Simulation summary

* Sc2Br4ICl (Cm): HSE06+D3 ω_max(Γ) of the simulation cell 313.9 cm^-1, E_mix (ref. ScBr2I and ScBr2Cl, both C2/m) 3.305 meV/atom
* BaCa2Ta2O8 (R3m, no. 160): DFT-r2SCAN ω_max(Γ) of the simulation cell 959.4 cm^-1
* K3RbMg4Bi4 (I4mm, no. 107): DFT-HSE06 ω_max(Γ) of the simulation cell 250.9 cm^-1, E_mix (ref. RbMgBi and KMgBi, both P4/nmm) 1.575 meV/atom
* AuCrS2 (R-3m, no. 166), +2% (10-10) biaxial strain, out-of-plane dimension fixed: DFT-PBEsol ω_max(Γ) of the simulation cell 388.4 cm^-1, max. atomic spin moment ms 2.724 Bohr magnetons, strain energy 12.98 meV/atom, mean in-plane normal stress in the tension-positive convention 5.415 GPa
* Sn2Bi2S5 (Cm, no. 8): DFT-r2SCAN ω_max(Γ) of the simulation cell 253.5 cm^-1
* Hg4Te3Se (P-43m, no. 215): optB88-vdW ω_max(Γ) of the simulation cell 163.1 cm^-1, E_mix (ref. HgTe and HgSe, both F-43m) 7.469 meV/atom
* La2Cr4Si3GeC2 (I4mm): DFT-r2SCAN (remark: doubtful: the cells may be in different spin or electronic states, so their differences needn't come from the stated change) ω_max(Γ) of the simulation cell 596.5 cm^-1
* ZrPdAuAl (Imm2, no. 44): PET-OMAD-S (machine-learned potential) ω_max(Γ) of the simulation cell 246.2 cm^-1
* InGa3As4 (Amm2, no. 38): DFT-r2SCAN ω_max(Γ) of the simulation cell 271.2 cm^-1, E_mix (ref. InAs and GaAs, both P42/mnm) 20.23 meV/atom
* Cs2KMoBr3F3 (Fmm2, no. 42): DFT-HSE06 ω_max(Γ) of the simulation cell 473.1 cm^-1
* Cs2KRbO4Cl2 (Cm, no. 8): DFT-PBEsol ω_max(Γ) of the simulation cell 1185 cm^-1, E_mix (ref. CsRbO2Cl and CsKO2Cl, both Cm) 0.578 meV/atom
* Se (elemental selenium) (Cmcm, no. 63): rev-vdW-DF2 ω_max(Γ) of the simulation cell 365.7 cm^-1
* Ba2GeO4 (dibarium germanate) (Pnma, no. 62): DFT-r2SCAN ω_max(Γ) of the simulation cell 769.0 cm^-1
* MnTe (manganese monotelluride) (Cmc2_1, no. 36), uniaxially strained by +2.4% along [100], zero transverse strain: PBE0-1/3 ω_max(Γ) of the simulation cell 185.7 cm^-1, max. atomic spin moment ms 4.692 Bohr magnetons, strain energy 3.469 meV/atom, uniaxial normal stress (compression negative) 1.408 GPa [experiment: unstrained MnTe (NiAs type, P63/mmc): ordered moment 5 μB (for Mn)]
* RbLiSe (P4/nmm, no. 129): DFT-PBEsol ω_max(Γ) of the simulation cell 356.6 cm^-1
* SrCaSb2N2 (Pm, no. 6): DFT-r2SCAN ω_max(Γ) of the simulation cell 654.1 cm^-1, E_mix (ref. CaSbN and SrSbN, both P21/m) 23.45 meV/atom